Computed values

According to vdW-DF, Ni2MoWGe4Si4 (C222) has a near-Fermi-level density of states (DOS, window half-width ≈ 0.4 eV) of 0.689 states/eV per atom.
According to PBEsol+DMFT, tetragonal MgYScNi₂ (I4̄m2, #119) (in the MgYScPt₂ lattice) has a maximum long-time d-shell magnetic moment in the paramagnetic phase of 0.049 μ_B, a max. d-shell μ_inst of 0.987 μ_B and a mass enhancement factor of 1.119.
According to r2SCAN, cooperite (PtS) has a min. optical phonon freq. at Γ (imag. as negative) of 108.8 cm^-1.
At the HSE03 level, omega-Nb (P6/mmm, #191) shows a calculated bandgap of 0.00 eV. In the lab, Nb (Im-3m) shows a band gap of 0 eV (a metal, no gap).